First-principles data

Ge (germanium), W at a substitutional site, in its lowest form at each charge by r2SCAN (remark: the spin is unsure) → relaxation volume (charge -1, Fermi level at the valence band top) 4.2 Å³, relaxation volume (charge -1, Fermi level at the conduction band bottom) -3.2 Å³, slope of the formation energy with tensile biaxial strain in the (001) plane (charge -1, Fermi level at the valence band top, minimum over orientations) -35 meV/%, slope of the formation energy with tensile biaxial strain in the (001) plane (charge -1, Fermi level at the valence band top, maximum over orientations) -5 meV/%, slope of the formation energy with tensile strain under uniaxial stress along [110] (charge -1, Fermi level at the valence band top, minimum over orientations) -17 meV/%, slope of the formation energy with tensile strain under uniaxial stress along [110] (charge -1, Fermi level at the valence band top, maximum over orientations) -2 meV/%
MgO (Fm-3m), N on O's site next to a vacancy of O, in its lowest form at each charge by HSE06 (remark: not checked against measurements) → relaxation volume (charge -1, Fermi level at the valence band top) 7.0 Å³, relaxation volume (charge -1, Fermi level at the conduction band bottom) -3.3 Å³, slope of the formation energy with tensile biaxial strain in the (001) plane (charge -1, Fermi level at the valence band top, minimum over orientations) -102 meV/%, slope of the formation energy with tensile biaxial strain in the (001) plane (charge -1, Fermi level at the valence band top, maximum over orientations) -93 meV/%, slope of the formation energy with tensile strain under uniaxial stress along [110] (charge -1, Fermi level at the valence band top, minimum over orientations) -49 meV/%, slope of the formation energy with tensile strain under uniaxial stress along [110] (charge -1, Fermi level at the valence band top, maximum over orientations) -41 meV/%
Ir (iridium), Zn at a substitutional site by PBEsol (remark: this method missed its lab check) → relaxation volume -0.6 Å³, slope of the formation energy with tensile biaxial strain in the (111) plane 21 meV/%, slope of the formation energy with tensile strain under uniaxial stress along [100] 6 meV/%
C54-titanium disilicide, Ga–vacancy defect pair (Ga(Ti)–Va(Ti)), in the lowest form on its migration path by RPBE (remark: not checked against measurements) → relaxation volume 0.3 Å³